Calculated properties

formula, system, theory, remark, result
F-terminated α-Al2O3(0001) (10.2 F/nm²), "ligand transfer F* + SiHCl(CH3)2 → Cl* + SiHF(CH3)2, which hands Cl to a top Al atom (originally bonded to 2 O and 2 F), simulation cell with a 1.37 nm² cross-section parallel to the surface", ωB97M-V//r2SCAN+rVV10, not checked against measurements; the starting site has a lower form, energy of the most strongly bound state found (relative to the separated reactants) -1.34 eV; reaction energy (from the most strongly bound state found to the separated products) 1.13 eV
α-AlF3 (11-20) surface, "ligand transfer F* + HI → I* + HF, which hands I to a top Al atom (originally bonded to 5 F), simulation cell with a 1.39 nm² cross-section parallel to the surface", ωB97M-V//r2SCAN+rVV10, not checked against measurements, energy of the most strongly bound state found (relative to the separated reactants) -0.94 eV; reaction energy (from the most strongly bound state found to the separated products) 1.25 eV
"fluorinated wurtzite ZnO(10-10), with 11.9 F per nm²", "ligand transfer F* + MoO2Cl2 → Cl* + MoO2FCl, which hands Cl to a top Zn atom (originally bonded to 4 F and 1 O), 1.34 nm² cell", r2SCAN+rVV10, "not checked against measurements; the surface is metastable, as it has a lower form", energy of the most strongly bound state found (relative to the separated reactants) -1.62 eV
fluorinated β-Ga2O3 (010) surface with an F coverage of 11.6 nm⁻², "ligand transfer F* + SiBr(CH3)3 → Br* + SiF(CH3)3, which hands Br to a top Ga atom (originally bonded to 3 F and 2 O), simulation cell with a 1.37 nm² cross-section parallel to the surface", rev-vdW-DF2//r2SCAN+rVV10, "not checked against measurements; the surface is metastable, as it has a lower form", energy of the most strongly bound state found (relative to the separated reactants) -1.87 eV
(0001) surface of LaF3, "ligand transfer F* + HCl → Cl* + HF, which hands Cl to a top La atom (originally bonded to 9 F), simulation cell with a 1.33 nm² cross-section parallel to the surface", HSE06-D3(BJ)//r2SCAN+rVV10, not checked against measurements, energy of the most strongly bound state found (relative to the separated reactants) -1.05 eV; reaction energy (from the most strongly bound state found to the separated products) 0.75 eV
(110) surface of MgF2, "ligand transfer F* + BCl3 → Cl* + BFCl2, which hands Cl to a top Mg atom (originally bonded to 5 F), simulation cell with a 1.58 nm² cross-section parallel to the surface", ωB97M-V//r2SCAN+rVV10, not checked against measurements, energy of the most strongly bound state found (relative to the separated reactants) -1.25 eV
amorphous HfO2 with 6.7 F per nm², "ligand transfer F* + Ga(CH3)3 → CH3* + GaF(CH3)2, which hands CH3 to a top Hf atom (originally bonded to 5 F and 1 O), 1.19 nm² cell", ωB97M-V//r2SCAN+rVV10, "not checked against measurements; one patch of a glass that a learned potential made; the surface is metastable, as it has a lower form", energy of the most strongly bound state found (relative to the separated reactants) -1.26 eV; reaction energy (from the most strongly bound state found to the separated products) 2.20 eV
(111) surface of BaF2, "ligand transfer F* + BCl3 → Cl* + BFCl2, which hands Cl to a top Ba atom (originally bonded to 7 F), simulation cell with a 1.48 nm² cross-section parallel to the surface", ωB97M-V//r2SCAN+rVV10, not checked against measurements, energy of the most strongly bound state found (relative to the separated reactants) -2.48 eV; reaction energy (from the most strongly bound state found to the separated products) 1.54 eV
GaF3(01-12) at its fivefold site, "ligand transfer F* + AlCl(CH3)2 → CH3* + AlFCl(CH3), which hands CH3 to a top Ga atom (originally bonded to 5 F), 2.01 nm² cell", HSE06-D3(BJ)//r2SCAN+rVV10, not checked against measurements, energy of the most strongly bound state found (relative to the separated reactants) -3.01 eV; reaction energy (from the most strongly bound state found to the separated products) 2.66 eV